O at the asymmetric 52.2° grain boundary (3 -4 0)/(2 -11 10) (Σ75) in fcc Ir, lowest arrangement found, 5.41 solute atoms per nm² by RPBE (remark: not checked against measurements; the solute changed the boundary's structure; a lower structure may exist) => segregation energy from its most stable site in bulk Ir (negative if bound) (mean per solute atom) -2.30 eV